When the reaction Ti(CH3CH(CH3)O)4(NH2)* → Ti(CH3CH(CH3)OH)(CH3CH(CH3)O)3(NH)* on N/Ti-terminated TiN(100) is calculated with r2SCAN+rVV10//rev-vdW-DF2 (remark: this method puts whole depositions too far uphill), the Δ_rE for separately adsorbed species is 1.48 eV.